## amorphous InGaZnO4 (cooled at 3 K/ps), O atom (neighbours Ga at 1.78 Å (which has 4 O), Zn at 1.98 Å (4 O), In at 2.08 Å (6 O); 3.25 Å from the defect) at an O vacancy holding one H (charge -1; as H on metal; the missing O was bonded to 2 Ga and 2 Zn; nearest metals Zn at 1.3 Å, Zn at 1.6 Å, Ga at 2.3 Å, In at 2.8 Å and Ga at 3.2 Å)
LAK on r2SCAN geometries results
remark: such values missed their lab check; a learned potential made the glass; it may ionize in a larger cell; metals trap two of the electrons, and in HSE06 such forms are almost never as stable as charge +1
¹⁷O quadrupolar coupling constant C_Q: 4.42 MHz
electric field gradient asymmetry parameter: 0.51